Simulation summary

crystal  symmetry  case  method  remark  result
LiSbSe2  R-3m  -  WC  without LO-TO splitting  highest Γ-point phonon frequency 270 1/cm
ordered W0.5Mo0.5Te2  -  two-dimensional structure, uniaxial strain of -0.75% in the sheet plane, transverse to the shortest primitive vector  GGA-PBEsol  -  in-plane transverse strain 0.133 %
ordered AlP0.75As0.25  Amm2  -  GGA-PBE  -  heat of formation -0.59 eV per atom
Cd5Se2Te3  C2/m  -  r²SCAN  -  mean atomic volume 26.2 Å^3/atom